Calculated properties

β1-Ni₃Si, Cr_Si, 1 in 8 by PET-OMat-S (machine-learned potential) => substitution energy 1.90 eV
Cs₂MoBr₆ (No. 225), In_Mo, 1 in 4 by PBEsol => substitution energy -0.79 eV
Zr₂TiC₃ (No. 139), vanadium-on-titanium substitution, 1 in 5 by PBEsol => substitution energy 1.21 eV
HfZrCr4 (F-43m), Sc substituting for Hf, 1 in 4 by PBEsol => substitution energy 0.67 eV
LiMnPO5 (P-1), Si substituting for P, 1 in 4 by PBEsol => substitution energy 0.22 eV
Sb₂AsSe₂ (No. 12), P_Sb (3-fold site), 1 in 12 by MACE-MPA-0 (machine-learned potential) (remark: doubtful: it includes the strain energy of another functional's geometry) => substitution energy 0.41 eV
chalcopyrite ZnSnAs₂ (No. 122), Sc_Sn, 1 in 10 by MACE-MPA-0 (machine-learned potential) => substitution energy -0.90 eV
ScAl2N3 (Cm), Y substituting for Sc (site 2 of 2), 1 in 6 by LDA (remark: doubtful: it includes the strain energy of another functional's geometry) => substitution energy 1.12 eV
A15 Nb3Pt (Pm-3n), Ru substituting for Nb, 1 in 24 by PBEsol => substitution energy 0.07 eV
Mg2Y (I41/amd), Ta substituting for Y, 1 in 8 by PBEsol => substitution energy 1.81 eV
HgWO₄ (No. 15), Al_Hg, 1 in 4 by LDA (remark: doubtful: it includes the strain energy of another functional's geometry) => substitution energy -4.05 eV
ordered SrSe₀.₈Te₀.₂ (No. 87), Sb_Se, 1 in 16 by optB88-vdW (remark: doubtful: it includes the strain energy of another functional's geometry) => substitution energy 3.39 eV